Simulation summary

## I4InK2Na [P2/m, #10]
r2SCAN+rVV10 results
shortest Na–I bond length: 3.30 Å
shortest In–I bond length: 3.43 Å
shortest K–I bond length: 3.43 Å

## Pr2SmN3 [P-3m1]
HSE06 results
remark: 4f levels left out
calculated direct band gap: 0.69 eV

## As2S6Sn3 [P-3, #147]
r2SCAN+rVV10 results
distance to the convex hull: 156 meV atom⁻¹
cohesive energy: 3.45 eV per atom
density: 4.23 g cm⁻³
ΔH_f (incl. SOC): -0.263 eV per atom

## Ba3Ga2Pd7 [R-3m, #166]
r2SCAN results
mean imaginary dielectric constant ε₂ due to interband transitions at wavelengths of 800 to 2500 nm: 27

## AlCuF6Tl [C2, #5]
r2SCAN+U results
average net Bader charge per Tl atom: 0.93 e
average net Bader charge per Cu atom: 1.45 e
average net Bader charge per Al atom: 2.63 e
average net Bader charge per F atom: -0.84 e

## Au3Sb4Sr2Zn [P-4m2, #115]
r2SCAN+rVV10 results
bare conduction-electron plasma energy E_p: 4.34 eV
lowest principal unscreened plasma frequency: 1.23 eV
lowest plasmon energy: 12.14 eV
solar absorptivity of the opaque material: 47 %
daylight transmittance of a 10 nm film: 24 %
hyperbolic bandwidth: 0.22 eV

## O12P4RbTb [P21/c, #14]
r2SCAN results
effective mass of electrons at an angle of 13° to the normal of the ab plane: 0.52 m_0
electron effective mass along b: 0.54 m_0
m_e* at 13° from a: 0.57 m_0

## C13H14N2O2S [P21, #4]
r2SCAN+rVV10 results
valence-band separation E_v1 − E_v2: 0.17 eV